Relaxed structures from a DFT study of CoCl2 adsorbed on Co/Si-terminated CoSi(100) precovered with 6.8 CH3 per nm²

They can include metastable forms and reference structures, such as a clean host or a free molecule. Learned potentials proposed many of the starting structures, and made any amorphous part.

A slab (C8Cl2Co49H24Si48, net moment 0.9 μB), relaxed in rev-vdW-DF2 with the first 48 atoms held:
131
Lattice="12.4992 0 0 -3.1248 9.3744 0 0 0 25" pbc="T T F"
Co 0 2.219 6
Co 6.25 2.219 6
Co 3.125 5.344 6
Co 9.374 5.344 6
Co 0 8.469 6
Co 6.25 8.469 6
Si 0.983 0 6.055
Si 7.232 0 6.055
Si 4.107 3.125 6.055
Si 10.357 3.125 6.055
Si 0.983 6.25 6.055
Si 7.232 6.25 6.055
Si 4.687 0.58 6.874
Si 10.937 0.58 6.874
Co 2.468 1.562 6.929
Co 8.718 1.562 6.929
Si 1.562 3.704 6.874
Si 7.812 3.704 6.874
Co -0.657 4.687 6.929
Co 5.593 4.687 6.929
Si -1.562 6.829 6.874
Si 4.687 6.829 6.874
Co 2.468 7.812 6.929
Co 8.718 7.812 6.929
Co 4.687 2.468 8.21
Co 10.937 2.468 8.21
Co 1.562 5.593 8.21
Co 7.812 5.593 8.21
Co -1.562 8.718 8.21
Co 4.687 8.718 8.21
Si 0.58 1.562 8.264
Si 6.829 1.562 8.264
Si 3.704 4.687 8.264
Si 9.954 4.687 8.264
Si 0.58 7.812 8.264
Si 6.829 7.812 8.264
Co 5.344 0 9.139
Co 11.594 0 9.139
Si 3.125 0.983 9.084
Si 9.374 0.983 9.084
Co 2.219 3.125 9.139
Co 8.469 3.125 9.139
Si 0 4.107 9.084
Si 6.25 4.107 9.084
Co -0.906 6.25 9.139
Co 5.344 6.25 9.139
Si 3.125 7.232 9.084
Si 9.374 7.232 9.084
Co 0.021 2.224 10.414
Co 6.263 2.241 10.41
Co 3.145 5.34 10.427
Co 9.389 5.332 10.424
Co 0.019 8.482 10.405
Co 6.277 8.489 10.407
Si 0.991 0.006 10.474
Si 7.23 0.015 10.453
Si 4.1 3.131 10.496
Si 10.357 3.117 10.487
Si 0.986 6.226 10.487
Si 7.244 6.226 10.51
Si 4.698 0.558 11.299
Si 10.977 0.556 11.31
Si 1.574 3.688 11.336
Si 7.814 3.711 11.332
Si -1.55 6.789 11.296
Si 4.712 6.784 11.316
Co 2.477 7.761 11.323
Co 8.73 7.794 11.316
Co 2.455 1.538 11.405
Co 8.704 1.557 11.377
Co -0.613 4.628 11.351
Co 5.631 4.66 11.373
Co -1.542 8.68 12.527
Co 4.686 8.703 12.486
Co 10.928 2.414 12.559
Co 4.673 2.455 12.559
Co 1.595 5.609 12.592
Si 6.803 1.598 12.747
Co 7.878 5.61 12.652
Si 6.788 7.889 12.678
Si 0.574 1.569 12.818
Si 10.011 4.634 12.754
Si 3.765 4.704 12.818
Si 0.583 7.835 12.754
Co -0.846 6.141 13.4
Co 2.273 9.308 13.366
Co 8.498 3.135 13.474
Co 2.256 3.174 13.474
Co 5.419 6.179 13.515
Si 3.235 7.176 13.544
Co 8.495 9.277 13.492
Si 3.266 0.895 13.632
Si 9.438 0.907 13.598
Si 9.577 7.114 13.621
Si 0.023 3.948 13.746
Si 6.268 3.93 13.758
Co 7.552 7.323 14.643
C 8.704 4.016 15.236
C 2.454 4.237 15.16
H -0.685 6.384 15.202
C -1.763 6.748 15.242
C 2.642 7.953 15.207
H 2.286 9.051 15.156
H 3.397 4.783 15.31
C 8.725 0.802 15.384
H 9.763 4.202 15.432
C 2.793 0.779 15.492
H 7.7 1.185 15.452
C 5.783 3.376 15.538
H 1.65 4.912 15.48
H 8.145 4.933 15.472
H 6.083 2.323 15.646
H 11.148 2.872 15.557
C -0.422 3.455 15.565
H 1.738 0.997 15.707
H 4.699 3.427 15.673
Cl 5.792 6.534 15.726
H 1.805 7.409 15.665
H -1.712 7.755 15.669
H 5.588 9.11 15.653
H 2.449 3.342 15.808
Cl 8.467 9.027 15.779
H -0.125 9.122 15.818
H 0.367 2.795 15.948
H 8.353 3.209 15.895
H 10.202 6.07 15.915
H 3.498 7.997 15.894
H 9.375 1.335 16.089
H 3.442 1.453 16.072
H 6.258 3.977 16.321
H -0.532 4.303 16.256

A slab (C8Cl2Co49H24Si48), relaxed in rev-vdW-DF2 with the first 48 atoms held:
131
Lattice="12.4992 0 0 -3.1248 9.3744 0 0 0 25" pbc="T T F"
Co 0 2.219 6
Co 6.25 2.219 6
Co 3.125 5.344 6
Co 9.374 5.344 6
Co 0 8.469 6
Co 6.25 8.469 6
Si 0.983 0 6.055
Si 7.232 0 6.055
Si 4.107 3.125 6.055
Si 10.357 3.125 6.055
Si 0.983 6.25 6.055
Si 7.232 6.25 6.055
Si 4.687 0.58 6.874
Si 10.937 0.58 6.874
Co 2.468 1.562 6.929
Co 8.718 1.562 6.929
Si 1.562 3.704 6.874
Si 7.812 3.704 6.874
Co -0.657 4.687 6.929
Co 5.593 4.687 6.929
Si -1.562 6.829 6.874
Si 4.687 6.829 6.874
Co 2.468 7.812 6.929
Co 8.718 7.812 6.929
Co 4.687 2.468 8.21
Co 10.937 2.468 8.21
Co 1.562 5.593 8.21
Co 7.812 5.593 8.21
Co -1.562 8.718 8.21
Co 4.687 8.718 8.21
Si 0.58 1.562 8.264
Si 6.829 1.562 8.264
Si 3.704 4.687 8.264
Si 9.954 4.687 8.264
Si 0.58 7.812 8.264
Si 6.829 7.812 8.264
Co 5.344 0 9.139
Co 11.594 0 9.139
Si 3.125 0.983 9.084
Si 9.374 0.983 9.084
Co 2.219 3.125 9.139
Co 8.469 3.125 9.139
Si 0 4.107 9.084
Si 6.25 4.107 9.084
Co -0.906 6.25 9.139
Co 5.344 6.25 9.139
Si 3.125 7.232 9.084
Si 9.374 7.232 9.084
Co 0.012 2.232 10.405
Co 6.279 2.239 10.411
Co 9.393 5.342 10.424
Co 3.143 5.355 10.417
Co 0.032 8.464 10.401
Co 6.259 8.49 10.424
Si 4.107 3.136 10.479
Si 10.353 3.125 10.496
Si 0.987 6.227 10.503
Si 7.229 6.235 10.503
Si -2.13 9.367 10.462
Si 4.098 9.37 10.492
Si 4.71 0.533 11.304
Si 10.964 0.577 11.305
Co 2.481 1.501 11.324
Si 1.574 3.677 11.321
Si 7.824 3.694 11.33
Co -0.629 4.647 11.346
Si -1.521 6.805 11.288
Co 2.475 7.767 11.341
Co 8.733 7.806 11.3
Co 8.707 1.545 11.392
Co 5.606 4.66 11.391
Si 4.678 6.791 11.363
Co 4.709 2.431 12.507
Co -1.493 8.711 12.529
Co 10.944 2.441 12.574
Co 1.579 5.565 12.596
Co 7.852 5.589 12.6
Co 4.661 8.705 12.573
Si 6.79 7.928 12.698
Si 0.571 1.59 12.758
Si 6.813 1.564 12.791
Si 10.03 4.641 12.799
Si 3.733 4.718 12.838
Si 0.636 7.773 12.841
Co 2.281 3.033 13.363
Si 9.54 7.105 13.422
Co 8.518 3.13 13.482
Co -0.879 6.186 13.463
Co 5.466 6.219 13.509
Co 2.264 9.255 13.491
Co 8.526 9.305 13.462
Si 3.262 0.885 13.555
Si 9.473 0.929 13.647
Si 6.311 3.965 13.7
Si 0.137 4.035 13.766
Si 3.193 7.121 13.789
Co 7.686 7.33 14.613
H 2.228 2.713 15.138
C 2.552 1.61 15.186
C 8.742 3.98 15.266
H 8.45 5.033 15.4
C -1.046 6.715 15.397
C 5.33 0.018 15.479
C 8.869 0.887 15.466
H 1.669 1.066 15.547
C 5.712 3.579 15.479
H 4.618 3.652 15.545
H 9.803 3.869 15.52
H 7.855 1.284 15.583
C -0.113 3.651 15.633
H 3.094 5.413 15.618
C 2.788 6.467 15.553
H -1.092 7.802 15.554
H 6.017 2.554 15.72
H 1.708 6.536 15.731
Cl 5.918 6.656 15.698
Cl 8.645 8.991 15.73
H 5.134 1.046 15.79
H -0.183 2.564 15.783
H -0.123 6.322 15.844
H 5.738 9.207 15.779
H 8.145 3.361 15.947
H -1.903 6.258 15.916
H 1.435 8.746 15.925
H 3.186 9.095 15.873
H 3.33 1.628 15.959
H 9.566 1.452 16.099
H -0.997 4.131 16.065
H 0.766 4.033 16.179
H 6.156 4.26 16.211
H 3.309 7.039 16.331

A slab (C8Cl2Co49H24Si48, net moment 1.7 μB), relaxed in rev-vdW-DF2 with the first 48 atoms held:
131
Lattice="12.4992 0 0 -3.1248 9.3744 0 0 0 25" pbc="T T F"
Co 0 2.219 6
Co 6.25 2.219 6
Co 3.125 5.344 6
Co 9.374 5.344 6
Co 0 8.469 6
Co 6.25 8.469 6
Si 0.983 0 6.055
Si 7.232 0 6.055
Si 4.107 3.125 6.055
Si 10.357 3.125 6.055
Si 0.983 6.25 6.055
Si 7.232 6.25 6.055
Si 4.687 0.58 6.874
Si 10.937 0.58 6.874
Co 2.468 1.562 6.929
Co 8.718 1.562 6.929
Si 1.562 3.704 6.874
Si 7.812 3.704 6.874
Co -0.657 4.687 6.929
Co 5.593 4.687 6.929
Si -1.562 6.829 6.874
Si 4.687 6.829 6.874
Co 2.468 7.812 6.929
Co 8.718 7.812 6.929
Co 4.687 2.468 8.21
Co 10.937 2.468 8.21
Co 1.562 5.593 8.21
Co 7.812 5.593 8.21
Co -1.562 8.718 8.21
Co 4.687 8.718 8.21
Si 0.58 1.562 8.264
Si 6.829 1.562 8.264
Si 3.704 4.687 8.264
Si 9.954 4.687 8.264
Si 0.58 7.812 8.264
Si 6.829 7.812 8.264
Co 5.344 0 9.139
Co 11.594 0 9.139
Si 3.125 0.983 9.084
Si 9.374 0.983 9.084
Co 2.219 3.125 9.139
Co 8.469 3.125 9.139
Si 0 4.107 9.084
Si 6.25 4.107 9.084
Co -0.906 6.25 9.139
Co 5.344 6.25 9.139
Si 3.125 7.232 9.084
Si 9.374 7.232 9.084
Co 0.016 2.228 10.428
Co 6.279 2.225 10.402
Co 3.154 5.337 10.421
Co 9.379 5.361 10.419
Co -0.001 8.485 10.405
Co 6.273 8.479 10.414
Si 0.97 0.011 10.5
Si 7.235 0.002 10.465
Si 4.124 3.09 10.468
Si 10.355 3.115 10.502
Si 0.983 6.247 10.484
Si 7.233 6.25 10.498
Si 4.683 0.544 11.292
Si 10.949 0.571 11.332
Si 1.573 3.689 11.32
Si 7.828 3.675 11.313
Co -0.64 4.652 11.334
Si -1.562 6.828 11.295
Si 4.711 6.778 11.335
Co 2.468 7.778 11.325
Co 8.754 1.518 11.355
Co 2.471 1.556 11.364
Co 5.639 4.633 11.352
Co 8.698 7.793 11.407
Co 4.689 8.691 12.509
Co 4.711 2.388 12.553
Co 10.976 2.49 12.602
Si 3.777 4.552 12.632
Co 1.594 5.593 12.572
Co 7.802 5.556 12.585
Co -1.576 8.731 12.574
Si 0.64 1.576 12.834
Si 6.869 1.577 12.777
Si 9.944 4.737 12.762
Si 6.808 7.819 12.812
Si 0.546 7.87 12.751
Co 8.601 3.042 13.422
Co -0.88 6.219 13.367
Co 2.24 9.358 13.399
Co 11.62 0.044 13.473
Co 2.229 3.111 13.521
Co 5.396 6.131 13.502
Si 0.057 4.099 13.575
Si 9.502 7.169 13.649
Si 3.147 7.272 13.561
Si 9.407 0.831 13.729
Si 3.176 0.906 13.741
Si 6.401 3.925 13.751
Co 3.336 5.288 14.609
H -0.852 6.105 15.108
C 11.829 1.082 15.17
C -0.467 5.01 15.203
C 2.561 8.226 15.215
H 2.277 9.33 15.224
C 8.818 3.497 15.347
H 0.346 1.456 15.353
H 11.149 1.911 15.395
C 8.855 0.408 15.52
C 5.879 3.277 15.486
C 9.051 7.163 15.519
C 2.875 0.459 15.588
H 6.242 2.241 15.559
H 4.79 3.267 15.595
H 9.875 3.376 15.617
H 8.491 4.507 15.62
H 7.789 0.635 15.653
Cl 2.383 3.623 15.734
Cl 5.069 6.181 15.735
H 7.992 7.365 15.733
H 1.739 7.691 15.707
H -0.152 8.745 15.707
H 5.879 8.706 15.688
H -1.254 4.518 15.782
H 0.435 5.122 15.813
H 3.471 8.174 15.822
H 11.615 0.247 15.857
H 1.886 0.758 15.949
H 8.238 2.781 15.935
H 9.295 6.168 15.917
H 9.686 7.902 16.03
H 3.626 0.965 16.216
H 9.423 0.973 16.269
H 6.303 3.875 16.301

A slab (C8Cl2Co49H24Si48, net moment 1.9 μB), relaxed in rev-vdW-DF2 with the first 48 atoms held:
131
Lattice="12.4992 0 0 -3.1248 9.3744 0 0 0 25" pbc="T T F"
Co 0 2.219 6
Co 6.25 2.219 6
Co 3.125 5.344 6
Co 9.374 5.344 6
Co 0 8.469 6
Co 6.25 8.469 6
Si 0.983 0 6.055
Si 7.232 0 6.055
Si 4.107 3.125 6.055
Si 10.357 3.125 6.055
Si 0.983 6.25 6.055
Si 7.232 6.25 6.055
Si 4.687 0.58 6.874
Si 10.937 0.58 6.874
Co 2.468 1.562 6.929
Co 8.718 1.562 6.929
Si 1.562 3.704 6.874
Si 7.812 3.704 6.874
Co -0.657 4.687 6.929
Co 5.593 4.687 6.929
Si -1.562 6.829 6.874
Si 4.687 6.829 6.874
Co 2.468 7.812 6.929
Co 8.718 7.812 6.929
Co 4.687 2.468 8.21
Co 10.937 2.468 8.21
Co 1.562 5.593 8.21
Co 7.812 5.593 8.21
Co -1.562 8.718 8.21
Co 4.687 8.718 8.21
Si 0.58 1.562 8.264
Si 6.829 1.562 8.264
Si 3.704 4.687 8.264
Si 9.954 4.687 8.264
Si 0.58 7.812 8.264
Si 6.829 7.812 8.264
Co 5.344 0 9.139
Co 11.594 0 9.139
Si 3.125 0.983 9.084
Si 9.374 0.983 9.084
Co 2.219 3.125 9.139
Co 8.469 3.125 9.139
Si 0 4.107 9.084
Si 6.25 4.107 9.084
Co -0.906 6.25 9.139
Co 5.344 6.25 9.139
Si 3.125 7.232 9.084
Si 9.374 7.232 9.084
Co 0.025 2.236 10.414
Co 6.256 2.224 10.419
Co 3.134 5.341 10.431
Co 9.401 5.341 10.405
Co 0.024 8.505 10.41
Co 6.267 8.467 10.403
Si 0.988 0.029 10.483
Si 4.107 3.113 10.524
Si 10.36 3.11 10.488
Si 0.975 6.241 10.483
Si 7.241 6.239 10.461
Si 4.105 9.373 10.478
Si 10.953 0.541 11.31
Si 4.705 0.569 11.336
Si 7.819 3.677 11.296
Co -0.643 4.659 11.333
Co 5.618 4.66 11.345
Si -1.546 6.812 11.289
Si 4.714 6.791 11.31
Co 2.461 7.771 11.325
Co 8.726 7.761 11.322
Co 8.738 1.511 11.357
Co 2.493 1.562 11.422
Si 1.553 3.682 11.366
Co 7.877 5.606 12.529
Co -1.55 8.705 12.514
Co 4.695 8.666 12.525
Co 10.961 2.434 12.555
Co 1.537 5.607 12.585
Co 4.758 2.474 12.655
Si 3.654 4.766 12.74
Si 6.877 1.517 12.794
Si 0.602 1.58 12.839
Si 10.024 4.702 12.787
Si 0.556 7.846 12.77
Si 6.8 7.78 12.772
Co 8.574 3.067 13.357
Co 2.253 9.307 13.405
Co 8.502 9.282 13.372
Co 5.341 6.106 13.521
Co -0.866 6.183 13.469
Co 2.293 3.128 13.552
Si 6.541 4.043 13.635
Si 3.175 7.18 13.567
Si 9.505 7.162 13.566
Si 9.504 0.866 13.677
Si -0.033 4.028 13.735
Si 3.267 0.93 13.757
Co 4.469 3.86 14.689
H 8.872 3.361 15.125
H 1.815 3.208 15.209
C 7.843 3.837 15.178
C 8.774 7.87 15.205
C 2.638 7.993 15.232
H 8.424 8.968 15.158
H 2.301 9.094 15.208
H 1.536 0.256 15.45
C 2.594 0.547 15.512
C 8.979 0.611 15.506
C -0.513 3.411 15.508
C 2.667 3.92 15.522
H 8.008 4.87 15.509
C -0.83 6.418 15.452
H -0.284 2.338 15.597
H 2.252 4.933 15.604
H 7.895 7.316 15.563
H 7.943 0.928 15.696
H 10.906 3.547 15.659
H -0.971 7.467 15.72
H 1.819 7.46 15.733
Cl 5.206 5.856 15.76
H 0.156 6.094 15.815
H 5.945 8.917 15.762
H 7.265 3.255 15.908
H 3.529 8.018 15.874
H -1.598 5.816 15.959
H 9.551 7.896 15.981
H 0.049 9.102 15.957
H 9.652 1.189 16.162
H 2.701 1.413 16.172
Cl 5.184 2.334 16.206
H 0.015 3.963 16.298
H 2.903 3.51 16.515

A slab (C8Cl2Co49H24Si48, net moment 1.8 μB), relaxed in rev-vdW-DF2 with the first 48 atoms held:
131
Lattice="12.4992 0 0 -3.1248 9.3744 0 0 0 25" pbc="T T F"
Co 0 2.219 6
Co 6.25 2.219 6
Co 3.125 5.344 6
Co 9.374 5.344 6
Co 0 8.469 6
Co 6.25 8.469 6
Si 0.983 0 6.055
Si 7.232 0 6.055
Si 4.107 3.125 6.055
Si 10.357 3.125 6.055
Si 0.983 6.25 6.055
Si 7.232 6.25 6.055
Si 4.687 0.58 6.874
Si 10.937 0.58 6.874
Co 2.468 1.562 6.929
Co 8.718 1.562 6.929
Si 1.562 3.704 6.874
Si 7.812 3.704 6.874
Co -0.657 4.687 6.929
Co 5.593 4.687 6.929
Si -1.562 6.829 6.874
Si 4.687 6.829 6.874
Co 2.468 7.812 6.929
Co 8.718 7.812 6.929
Co 4.687 2.468 8.21
Co 10.937 2.468 8.21
Co 1.562 5.593 8.21
Co 7.812 5.593 8.21
Co -1.562 8.718 8.21
Co 4.687 8.718 8.21
Si 0.58 1.562 8.264
Si 6.829 1.562 8.264
Si 3.704 4.687 8.264
Si 9.954 4.687 8.264
Si 0.58 7.812 8.264
Si 6.829 7.812 8.264
Co 5.344 0 9.139
Co 11.594 0 9.139
Si 3.125 0.983 9.084
Si 9.374 0.983 9.084
Co 2.219 3.125 9.139
Co 8.469 3.125 9.139
Si 0 4.107 9.084
Si 6.25 4.107 9.084
Co -0.906 6.25 9.139
Co 5.344 6.25 9.139
Si 3.125 7.232 9.084
Si 9.374 7.232 9.084
Co 0.014 2.224 10.425
Co 6.266 2.226 10.425
Co 3.141 5.341 10.409
Co 9.396 5.341 10.41
Co 0.021 8.499 10.407
Co 6.272 8.493 10.406
Si 0.981 0.012 10.484
Si 7.233 0.016 10.482
Si 4.105 3.097 10.511
Si 10.358 3.1 10.512
Si 0.982 6.249 10.466
Si 7.234 6.244 10.47
Si 4.705 0.562 11.338
Si 10.956 0.563 11.338
Si 1.574 3.684 11.313
Si 7.827 3.672 11.325
Co 5.608 4.635 11.335
Si -1.54 6.794 11.3
Si 4.706 6.802 11.291
Co 2.477 7.773 11.325
Co 8.73 7.765 11.332
Co 2.484 1.539 11.391
Co 8.738 1.531 11.385
Co -0.635 4.628 11.351
Co 1.591 5.612 12.53
Co 7.842 5.598 12.536
Co -1.541 8.704 12.523
Co 4.707 8.707 12.523
Co 4.721 2.461 12.626
Co 10.981 2.471 12.629
Si 0.608 1.553 12.847
Si 3.706 4.692 12.763
Si 9.954 4.686 12.784
Si 0.563 7.838 12.761
Si 6.816 7.832 12.752
Si 6.853 1.547 12.863
Co -0.875 6.182 13.396
Co 5.361 6.189 13.392
Co 2.267 9.292 13.41
Co 8.53 9.287 13.397
Co 2.289 3.087 13.479
Co 8.492 3.067 13.461
Si 0.145 4.063 13.604
Si 6.34 4.062 13.561
Si 3.25 7.162 13.561
Si 9.51 7.154 13.562
Si 3.266 0.907 13.741
Si 9.507 0.892 13.718
H 5.381 6.015 15.14
H 8.043 3.016 15.214
C -0.4 4.92 15.245
C 5.827 4.941 15.203
H -0.894 5.966 15.164
C 2.63 7.907 15.233
C 8.887 7.868 15.242
H 2.288 9.007 15.214
H 8.533 8.962 15.211
C 2.549 3.602 15.386
C 9.035 0.394 15.512
C 2.753 0.475 15.542
H 8.917 4.641 15.605
H 2.566 4.688 15.564
H 5.99 8.675 15.601
H 3.497 3.168 15.731
H 8.047 7.316 15.686
H 1.789 7.361 15.682
H -0.303 8.759 15.675
H 8.011 0.692 15.777
H 1.726 0.796 15.765
H 9.823 3.056 15.821
C 8.856 3.563 15.784
H -1.136 4.357 15.831
H 5.075 4.387 15.776
H 6.725 5.082 15.819
H 0.493 5.105 15.855
H 3.486 7.936 15.924
H 9.738 7.897 15.938
H 1.73 3.159 15.974
H 9.728 0.853 16.236
H 3.441 0.968 16.247
Cl 6.339 2.19 17.272
Co 8.085 3.348 17.546
Cl 9.535 4.505 18.521

A slab (C8Co48H24Si48), relaxed in rev-vdW-DF2 with the first 48 atoms held:
128
Lattice="12.4992 0 0 -3.1248 9.3744 0 0 0 25" pbc="T T F"
Co 0 2.219 6
Co 6.25 2.219 6
Co 3.125 5.344 6
Co 9.374 5.344 6
Co 0 8.469 6
Co 6.25 8.469 6
Si 0.983 0 6.055
Si 7.232 0 6.055
Si 4.107 3.125 6.055
Si 10.357 3.125 6.055
Si 0.983 6.25 6.055
Si 7.232 6.25 6.055
Si 4.687 0.58 6.874
Si 10.937 0.58 6.874
Co 2.468 1.562 6.929
Co 8.718 1.562 6.929
Si 1.562 3.704 6.874
Si 7.812 3.704 6.874
Co -0.657 4.687 6.929
Co 5.593 4.687 6.929
Si -1.562 6.829 6.874
Si 4.687 6.829 6.874
Co 2.468 7.812 6.929
Co 8.718 7.812 6.929
Co 4.687 2.468 8.21
Co 10.937 2.468 8.21
Co 1.562 5.593 8.21
Co 7.812 5.593 8.21
Co -1.562 8.718 8.21
Co 4.687 8.718 8.21
Si 0.58 1.562 8.264
Si 6.829 1.562 8.264
Si 3.704 4.687 8.264
Si 9.954 4.687 8.264
Si 0.58 7.812 8.264
Si 6.829 7.812 8.264
Co 5.344 0 9.139
Co 11.594 0 9.139
Si 3.125 0.983 9.084
Si 9.374 0.983 9.084
Co 2.219 3.125 9.139
Co 8.469 3.125 9.139
Si 0 4.107 9.084
Si 6.25 4.107 9.084
Co -0.906 6.25 9.139
Co 5.344 6.25 9.139
Si 3.125 7.232 9.084
Si 9.374 7.232 9.084
Co 0.009 2.237 10.417
Co 6.28 2.225 10.411
Co 9.403 5.345 10.412
Co 3.128 5.362 10.416
Co 0.029 8.472 10.422
Co 6.253 8.479 10.415
Si 0.991 0.006 10.469
Si 4.111 3.122 10.476
Si 10.353 3.116 10.512
Si 0.977 6.241 10.511
Si 7.228 6.24 10.479
Si 4.101 9.359 10.514
Si 10.922 0.546 11.313
Si 4.721 0.559 11.312
Co 2.499 1.518 11.329
Co 8.723 1.526 11.35
Si 1.568 3.683 11.323
Si 7.845 3.679 11.31
Co 5.623 4.633 11.336
Si -1.532 6.816 11.307
Si 4.695 6.805 11.325
Co 8.729 7.779 11.274
Co -0.655 4.655 11.381
Co 2.48 7.777 11.385
Co 4.753 2.477 12.538
Co -1.497 8.756 12.548
Co 10.948 2.406 12.595
Co 1.548 5.574 12.603
Co 7.873 5.601 12.552
Co 4.703 8.697 12.609
Si 0.583 1.602 12.783
Si 10.001 4.634 12.832
Si 3.683 4.725 12.757
Si 0.621 7.79 12.841
Si 6.836 7.828 12.823
Si 6.886 1.539 12.854
Co 2.293 3.052 13.38
Co 5.399 6.168 13.377
Si 9.474 7.171 13.392
Co 8.548 9.274 13.367
Co 8.522 3.038 13.481
Co -0.919 6.225 13.5
Co 2.283 9.323 13.478
Si 3.278 0.922 13.569
Si 6.398 4.028 13.567
Si 9.482 0.891 13.75
Si 0.131 4.033 13.735
Si 3.261 7.15 13.756
C 2.626 1.68 15.218
H 2.256 2.77 15.165
C 5.717 4.768 15.21
H 5.359 5.861 15.159
C 5.638 0.49 15.386
C 8.621 3.416 15.441
C -1.047 6.793 15.416
C 9.458 0.375 15.606
H 1.78 1.123 15.643
H 5.566 1.575 15.556
C -0.225 3.705 15.592
H 4.858 4.215 15.613
H 8.601 4.499 15.637
C 2.842 6.749 15.587
H -1.13 7.881 15.557
H 6.625 0.147 15.723
H 2.905 5.661 15.74
H 6.317 8.653 15.681
H -0.174 2.622 15.783
H 9.566 3.007 15.817
H 3.453 1.735 15.938
H -1.207 4.076 15.906
H 6.528 4.812 15.948
H -1.885 6.307 15.942
H -0.105 6.438 15.858
H 1.834 7.087 15.857
H 7.795 2.936 15.988
H 1.74 9.358 15.986
H 8.589 0.788 16.136
H 10.367 0.753 16.105
H 0.546 4.213 16.194
H 3.565 7.251 16.25
